Q: What does r2SCAN give for SrNiIn (space group Pnma)?
A: The density of states within about 0.4 eV of the Fermi level is 0.642 states/eV per atom.

Q: What does vdW-DF2 give for Zn substituting for Ga in NiGaF6 (space group R-3) (1 in 4)?
A: The density of states within about 0.4 eV of the Fermi level is 0.221 states/eV per atom, the spin polarisation near the Fermi level is 96.33 %, the net spin moment of the cell is 3 μB and the largest spin moment on one atom is 0.780 μB.

Task: estimate the HSE06 result for Nb2Mn3Pt (space group P6_3/mmc, no. 194).
Answer: density of states within about 0.4 eV of the Fermi level 0.562 states/eV per atom

Q: What does TM give for a neutral Si vacancy (V_Si) (site 3 of 3) in Sr2Pt3GaSi4 (space group P-4m2, no. 115) (30-site supercell)?
A: The density of states within about 0.4 eV of the Fermi level is 0.424 states/eV per atom.

Q: What does PBEsol give for W substituting for Mo in ZrNbMo (space group Imma) (12.5% W)?
A: The density of states within about 0.4 eV of the Fermi level is 1.046 states/eV per atom.

Task: estimate the PBEsol result for In substituting for Hg in ThHg3 (space group P63/mmc) (1 in 18).
Answer: density of states within about 0.4 eV of the Fermi level 0.585 states/eV per atom

Task: estimate the HSE03 result for Ca substituting for Mg (Ca_Mg) (next to 2 Cu, 2 La and 8 Mg) in Mg4LaCu (space group P-62m, no. 189) (site fraction 1/24).
Answer: density of states within about 0.4 eV of the Fermi level 0.538 states/eV per atom

Q: What does PBEsol give for Ti substituting for Pt (Ti_Pt) in platinum ditelluride (space group P-3m1, no. 164) (16.7% Ti-doped)?
A: The density of states within about 0.4 eV of the Fermi level is 0.495 states/eV per atom, the spin polarisation near the Fermi level is 10.88 %, the net spin moment of the cell is 0.465 μB and the largest spin moment on one atom is 0.365 μB.

Task: estimate the N12 result for Li substituting for Mo (Li_Mo) in TaMoN (space group P4/nmm, no. 129) (12.5% Li-doped).
Answer: density of states within about 0.4 eV of the Fermi level 0.366 states/eV per atom

Task: estimate the r2SCAN result for Ca substituting for La (Ca_La) in LaPdP (space group P6_3/mmc, no. 194) (site fraction 1/8) (remark: doubtful).
Answer: density of states within about 0.4 eV of the Fermi level 0.187 states/eV per atom

Q: What does HSE06 give for Ag substituting for Cu (Ag_Cu) in Pt3CuAl2 (space group P4/mmm, no. 123) (site fraction 1/4)?
A: The density of states within about 0.4 eV of the Fermi level is 0.235 states/eV per atom.

Q: What does BEEF-vdW give for Cd2SnSiAs4 (space group I-42m, no. 121)?
A: The density of states within about 0.4 eV of the Fermi level is 0.156 states/eV per atom.

Q: What does r2SCAN give for LaZnSi (space group I41md)?
A: The density of states within about 0.4 eV of the Fermi level is 0.587 states/eV per atom.

Task: estimate the r²SCAN+rVV10 result for neutral Rh on the Sn site (Rh_Sn) in Sc5Rh4Sn (space group P4/mmm, no. 123) (40-site supercell).
Answer: density of states within about 0.4 eV of the Fermi level 0.401 states/eV per atom

Q: What does HSE06 give for Ti3C2O (space group C2/m, no. 12)?
A: The density of states within about 0.4 eV of the Fermi level is 0.259 states/eV per atom.

Q: What does LDA (VWN) give for WPt2 (space group C2/m, no. 12)?
A: The density of states within about 0.4 eV of the Fermi level is 0.523 states/eV per atom.

Task: estimate the TASK result for V3Mo3Si2 (space group R32, no. 155).
Answer: density of states within about 0.4 eV of the Fermi level 0.434 states/eV per atom

Task: estimate the BEEF-vdW result for Ta2IrAl3 (space group P6_3/mmc, no. 194).
Answer: density of states within about 0.4 eV of the Fermi level 0.539 states/eV per atom

Q: What does vdW-DF2 give for Ga substituting for Al (Ga_Al) in TaRuCoAl (space group F-43m, no. 216) (site fraction 1/8)?
A: The density of states within about 0.4 eV of the Fermi level is 0.590 states/eV per atom, the spin polarisation near the Fermi level is 42.84 %, the net spin moment of the cell is 7.721 μB and the largest spin moment on one atom is 0.800 μB.

Task: estimate the OFR2 result for a neutral Mg vacancy (V_Mg) in Mg2HfIn (space group P4/mmm, no. 123) (32-site supercell).
Answer: density of states within about 0.4 eV of the Fermi level 0.480 states/eV per atom

Task: estimate the PBEsol result for Fe4As4Sb3P (space group Cm, no. 8).
Answer: density of states within about 0.4 eV of the Fermi level 0.577 states/eV per atom and energy of mixing from FeAsP and FeAsSb in the P2/m structure -4.306 meV/atom

Task: estimate the PBEsol result for a neutral Ti vacancy (V_Ti) (12-fold site) in Ti6Ga2C (space group P4/mmm, no. 123) (36-site supercell).
Answer: density of states within about 0.4 eV of the Fermi level 0.973 states/eV per atom

Task: estimate the MS-B86bl result for AuAg3 (space group C2/m).
Answer: density of states within about 0.4 eV of the Fermi level 0.265 states/eV per atom

Task: estimate the PBEsol result for a neutral W vacancy (V_W) (next to 2 Ti and 6 W) in Ti3W5 (space group C2/m, no. 12) (24-site supercell).
Answer: density of states within about 0.4 eV of the Fermi level 1.040 states/eV per atom